Calculated properties

ωB97M-V//r2SCAN+rVV10 predicts that the reaction Mo(NMe2)3* + H2 → MoH(NMe2)2* + HNMe2 on amorphous SiO2 with 4.1 OH per nm², carrying the product of O-H* + Mo(NMe2)4 → O-Mo(NMe2)3* + HNMe2 (1.45 nm² cell) (remark: not checked against measurements; a structure isn't fully relaxed; one patch of a glass that a learned potential made; the slab has a lower form) has a transition-state energy relative to the separated reactants of 0.92 eV, an energy of the separated products relative to the separated reactants of 0.74 eV and a ΔE_des (gaseous product) of 0.80 eV.
ωB97M-V//r2SCAN+rVV10 gives the reaction [CH3O3S]* + Hf(NMe2)4 → NMe2* + [CH3O3S]Hf(NMe2)3 (Hf(NMe2)4 = tetrakis(dimethylamido)hafnium) at a full inhibitor layer of methanesulfonic acid (bound by MeSO3H + NH2* → CH3SO3* + NH3; 3.4 per nm²) on amorphous Si3N4 surface with 4.3 NH2 nm⁻² and 4.3 NH nm⁻² (1.16 nm² cell) (remark: not checked against measurements; a higher saddle may lie on the way; an unconfirmed saddle; its edge-sharing tetrahedra may be unusually reactive; one patch of a glass that a learned potential made; the slab has a lower form) a transition-state energy relative to the separated reactants of 2.72 eV and a ΔE‡ (from the adsorbed state) of 3.67 eV.
HSE06-D3(BJ)//r2SCAN+rVV10 gives the reaction O-H* + MoCl5 → O-MoCl4* + HCl at a full inhibitor layer of 1-octanethiol (bound by OctSH + OH* → C8H17S* + H2O; 4.5 per nm²) on amorphous Al2O3 with 7.2 OH per nm² (1.11 nm² cell) (remark: not checked against measurements; a higher saddle may lie on the way; from a constrained structure, not a true saddle; its electronic state is in doubt; one patch of a glass that a learned potential made; the slab has a lower form) a transition-state energy relative to the separated reactants of 1.74 eV, a ΔE‡ (from the adsorbed state) of 2.28 eV and a ΔE_TS = E_TS(with inhibitor) − E_TS(without inhibitor), best site on each surface of 3.18 eV.
rev-vdW-DF2//r2SCAN+rVV10 gives the reaction Ru(tmm)(CO)3 → C7H5O3Ru* + H* (by C-H scission; Ru(tmm)(CO)3 = tricarbonyl(trimethylenemethane)ruthenium) at a full inhibitor layer of 1,2,4-triazole (bound by triazole → C2H3N3*; 3.8 per nm²), less one molecule per cell, on clean ruthenium (0001) surface (1.57 nm² cell) (remark: not checked against measurements; the inhibitors move aside, over an unknown barrier; the top may be a constrained point on the way into the layer) a transition-state energy relative to the separated reactants of -0.57 eV and a ΔE_TS = E_TS(with inhibitor) − E_TS(without inhibitor), best site on each surface of 2.47 eV.